bare TiN(100) vs. amorphous SiO$_{2}$ (4.1 OH nm⁻²), initial uptake of (1-ethyl-1,4-cyclohexadiene)(ethylbenzene)ruthenium after the inhibitor acetylacetone (enol) (100 Pa; a layer with a one-molecule gap in each cell wherever it stays), 10 Pa precursor partial pressure / transition-state theory on r2SCAN+rVV10 (no better than guessing on published processes) (remark: this method missed its lab check on sticking probabilities; first steps on ideal surfaces, not a film's selectivity; one patch of a glass that a learned potential made; the limits are for a further step that takes 1 s or no time; the reference surface relaxed to a lower form; the slab has a lower form; this approach missed its lab check on selectivity; uptake on SiO2 is rough; uptake on TiN(100) is rough) / lower bound on log₁₀(r_TiN(100)/r_SiO$_{2}$) at 150 °C -25.0 / lower bound on log₁₀(r_TiN(100)/r_SiO$_{2}$) at 250 °C -21.0 / lower bound on log₁₀(r_TiN(100)/r_SiO$_{2}$) at 350 °C -17.7 / upper limit of the base-10 logarithm of the uptake rate on TiN(100) relative to SiO$_{2}$ at 150 °C -20.6 / upper limit of the base-10 logarithm of the uptake rate on TiN(100) relative to SiO$_{2}$ at 250 °C -13.8 / upper limit of the base-10 logarithm of the uptake rate on TiN(100) relative to SiO$_{2}$ at 350 °C -10.1